- gas-phase abstraction TS connecting the reactants SiH3CH3 + OH to the products SiH3CH2 + H2O, on the doublet surface: ωB97X-D3(BJ) interatomic distance R(C-H) of the cleaving bond 1.21 Å, C-H Mayer bond order (breaking bond) 0.67, O···H separation in the nascent bond 1.33 Å, Mayer bond order of the incipient O···H bond 0.39
- gaseous SiI2(CH3)2: PBE0-D3(BJ) R(C-H) 1.09 Å, R(Si-C) 1.86 Å, R(Si-I) 2.45 Å
- the gas-phase abstraction Ir(MeCp)(cod) + OH → Ir(cyclo[C(CH2)CHCHCHCH])(cod) + H2O, cod: 1,5-cyclooctadiene: ωB97X-D3(BJ) C–H bond distance (reacting bond, first reactant) 1.10 Å, Mayer bond order in reactant 1 of the C–H bond involved in the reaction 0.96, Hirshfeld atomic charge on iridium in reactant 1 0.19 e, C Hirshfeld charge (reaction site, first reactant) -0.11 e
- the reactant complex of the gas-phase abstraction Ru(dmbd)(CO)3 + OH → Ru(CH3C(CH2)C(CH2)CH2)(CO)3 + H2O, doublet; dmbd: 2,3-dimethylbutadiene: ωB97X-D3(BJ) C–H distance (bond broken in the reaction) 1.10 Å, C–H Mayer BO (bond cleaved in the reaction) 0.93, O–H separation for the bond created by the reaction 2.17 Å, Mayer bond order for the oxygen–hydrogen bond established in the course of the reaction 0.00
- gas-phase abstraction Ir(EtCp)(chd) + H → Ir(cyclo[C(CH2CH2)CHCHCHCH])(chd) + H2, chd: 1,3-cyclohexadiene: ωB97X-D3(BJ) C–H bond distance (reacting bond, first reactant) 1.10 Å, Mayer bond order in reactant 1 of the C–H bond involved in the reaction 0.97, Hirshfeld atomic charge on iridium in reactant 1 0.15 e, C Hirshfeld charge (reaction site, first reactant) -0.12 e
- gaseous CHCl⁺, doublet, cation of: chloromethylene: ωB97X-D3(BJ) R_C–H 1.099 Å, R_C–Cl 1.542 Å, Cl–C–H angle 133 °
- gas-phase abstraction Co(tmeda)Cl2 + H → Co(CH3N(CH2)CH2CH2N(CH3)CH3)Cl2 + H2, tmeda: tetramethylethylenediamine: ωB97X-D3(BJ) C–H bond distance (reacting bond, first reactant) 1.10 Å, Mayer bond order in reactant 1 of the C–H bond involved in the reaction 0.95, Hirshfeld atomic charge on cobalt in reactant 1 0.26 e, C Hirshfeld charge (reaction site, first reactant) -0.06 e
- the transition state of the gas-phase abstraction Ru(chd)(CO)3 + H → Ru(cyclo[CH2CHCHCHCHCH])(CO)3 + H2, doublet path; chd: 1,3-cyclohexadiene: ωB97X-D3(BJ) interatomic distance R(C-H) of the cleaving bond 1.27 Å, C-H Mayer bond order (breaking bond) 0.57, forming H-H bond distance 1.02 Å, H-H Mayer bond order (forming bond) 0.40
- abstraction reaction AlH(CH3)2 + H → AlH(CH2)(CH3) + H2 in the gas phase: ωB97X-D3(BJ) C–H bond distance (reacting bond, first reactant) 1.11 Å, Mayer bond order in reactant 1 of the C–H bond involved in the reaction 0.93, Hirshfeld atomic charge on aluminum in reactant 1 0.55 e, C Hirshfeld charge (reaction site, first reactant) -0.32 e
- transition state of the gas-phase abstraction Rh(Me-amd)(CO)2 + OH → Rh(CH3NC(CH2)NCH3)(CO)2 + H2O, doublet path; Me-amd: N,N'-dimethylacetamidinate: ωB97X-D3(BJ) interatomic distance R(C-H) of the cleaving bond 1.46 Å, C-H Mayer bond order (breaking bond) 0.51, O···H separation in the nascent bond 1.23 Å, Mayer bond order of the incipient O···H bond 0.46
- gaseous CHFBr, name: bromofluoromethyl radical: ωB97X-D3(BJ) R_C–H 1.086 Å, R_C–F 1.331 Å, R_C–Br 1.861 Å, Br–C–F angle 115 °, Br–C–H angle 117 °, F–C–H angle 114 °
- reactant complex of the gas-phase abstraction Ru(CH2CHCHCH2)(PhEt) + H → Ru(cyclo[C(CH2CH2)CHCHCHCHCH])(CH2CHCHCH2) + H2, doublet; PhEt: ethylbenzene: ωB97X-D3(BJ) C–H distance (bond broken in the reaction) 1.10 Å, C–H Mayer BO (bond cleaved in the reaction) 0.97, H–H distance (bond formed in the reaction) 2.72 Å, bond order (Mayer) of the H-H bond created by the reaction 0.00